Ge₂PSc₆Te₃ in C2/m, (010) surface, d_slab = 17.7 Å
functional: r²SCAN+D3(BJ)-ATM+SOC
vacuum work function: 3.99 eV

AsLa₂Se in P4/mmm, (110) surface, d_slab = 15.2 Å
functional: r²SCAN+SOC
vacuum work function: 2.60 eV

InSiTe₃, neutral In-on-Si antisite in a sheet, periodic cell with 30 atoms
functional: vdW-DF3-opt2
vacuum work function: 5.49 eV

Y2Pt6Al, (001) film, about 12 Å thick (on the ordered crystal's own axes), with Pd for the outermost Pt
functional: AM05
vacuum work function: 4.21 eV

AgCu₂Ni in R3̄m, (112̄0) surface, d_slab = 7.9 Å
functional: PBEsol
vacuum work function: 4.33 eV

Ag₈Cu in P1̄, (001) surface, d_slab = 18.3 Å
functional: r2SCAN
vacuum work function: 4.05 eV

BaGa₂Si₂Sr₂, slab cut parallel to the (010) plane, approximately 12 Å thick, indexed in the unit cell of the ordered structure
functional: HISS
vacuum work function: 3.39 eV

ScMoO2 in R-3m, (11-20) surface, 6.0 Å film
functional: r²SCAN+rVV10
vacuum work function: 1.85 eV

Sc2Fe3Si in P63/mmc, (10-10) surface, 8.5 Å film
functional: HSE06
remark: doubtful
vacuum work function: 3.48 eV

PdPtScZr, slab cut parallel to the (110) plane, ≈9 Å thick, Pd → Ni substitution at the outermost Pd sites
functional: PBEsol
vacuum work function: 3.57 eV

Pt4NiAg in P4/mmm, (110) surface, 3.9 Å film
functional: LDA
vacuum work function: 5.58 eV

lutetium orthovanadate (LuVO₄), slab cut parallel to the (001) plane, thickness ≈ 8 Å, indices referred to the ordered cell, Se substituted for the outermost O
functional: HSE06
remark: doubtful
vacuum work function: 4.92 eV